| Crystal | Case | Method | Remark | Result |
|---|---|---|---|---|
| lone titanium atom on a free-standing one-layer 1T-PtSe2 membrane with one missing Se atom in the top face | - | RPBE on r2SCAN+rVV10 geometries | the same calculation in r2SCAN+rVV10 missed its lab check | saddle-point energy for passing through, measured from the free-atom limit -2.84 eV |
| the aqueous oxidation of the Si-Si bond of SiH3-SiH3 (a cluster model of silicon) by HO2⁻ | 3 further explicit waters, etchant at 1 mol/L, multistep oxidation | LC-ωPBE-D3(BJ)/SMD//B3LYP-D4 | this method missed its lab check | complexation free energy at 25 °C (reactant complex minus separated reactants) 30.4 kJ/mol; ΔG of TS1 for Si-O bond formation at 25 °C with respect to the separate reactants 36.7 kJ/mol; ΔG(INT) vs. separated reactants (bond intact, 25 °C) 26.1 kJ/mol; ΔG(TS2) vs. separated reactants (Si–O forming, Si–Si and O–O breaking, 25 °C) 73.3 kJ/mol; Gibbs free energy change from the separated reactants to the product complex at 25 °C -495.4 kJ/mol |
| the gas-phase dissociative ionization e⁻ + MoBr2(CO)2 → MoBr2(CO) + CO⁺ + 2 e⁻ | - | ωB97M-V//ωB97X-D3(BJ) | not checked against measurements | thermochemical reaction threshold ΔE(0 K) 15.76 eV |
| CH3-terminated amorphous SiO2 (4.1 Si-CH3 nm⁻²) | C atom (in a molecule with no bond to the surface; bonded to H and 2 C; one of 5 alike) of intact adsorbed benzaldehyde, coverage 0.69 × 10¹⁴ cm⁻² | r2SCAN+rVV10 | one small patch, and a learned potential made the glass; at best metastable, as a reacted form is lower | interatomic distance between bonded C and H atoms 1.08 Å; shortest C–C bond length 1.38 Å; max. C-C bond distance 1.40 Å; Δz above the uppermost heavy atom of the adsorbate-free surface 0.0 Å |
| low-density a-InGaZnO4 (ρ = 5.24 g/cm³) | In atom (bonded to 5 O; 2.66 Å from the defect) at interstitial H (charge +1; as a hydroxyl; nearest metals Zn at 2.4 Å, In at 2.5 Å, In at 2.7 Å, In at 2.7 Å and Zn at 3.6 Å) | r2SCAN meta-GGA | such values missed their lab check, which had only other elements; a learned potential made the glass | ¹¹⁵In nuclear quadrupole coupling constant (C_Q) -143 MHz; electric-field-gradient (EFG) asymmetry η 0.88 |
| a-TiO2 with an OH site density of 4.1 sites/nm² | tricarbonyl(trimethylenemethane)ruthenium adsorbed on a full inhibitor layer of acetic acid (bound by AcOH + OH* → C2H3O2* + H2O; 4.1 per nm²), less one molecule per cell,, 1.46 nm² supercell, gas pressure 10 Pa | transition-state theory on ωB97M-V//r2SCAN+rVV10 | not checked against measurements; one patch of a glass that a learned potential made; with estimated vibrations | common logarithm of the fraction of sites occupied by the intact molecule at equilibrium at 250 °C, disregarding reactions -6.5 |
| tetragonal (P42/nmc) Hf0.75Zr0.25O2 with La on 12.5% of the cation sites and compensating vacancies on 3.12% of the O sites | stress-free, one quasi-random Hf21Zr7La4O62 cell | HSE06 hybrid DFT | not checked against measurements; the tetragonal cell is distorted, and is tetragonal only on average; nearer to cubic than to tetragonal | pseudocubic lattice parameter, shortest axis 5.154 Å; b_pc (a_pc ≤ b_pc ≤ c_pc) 5.171 Å; longest cell edge in the pseudocubic setting 5.175 Å |
| hydroxylated (0001) surface of α-Al2O3 with a bridging OH density of 15.3 nm⁻² | C atom (in C13H17HfO; bonded to 3 H and C; C-C 1.50 Å) of the adsorbed product of the step O-H* + Hf(MeCp)2Me(OMe) → O-Hf(MeCp)2(OMe)* + CH4, coverage 0.73 × 10¹⁴ cm⁻² | PBEsol ΔSCF on r2SCAN+rVV10 geometries | not checked against measurements; the product may have lower forms | core-level C 1s binding-energy shift (relative to C bonded to 3 H and C in gaseous Hf(MeCp)2Me(OMe)) -1.22 eV |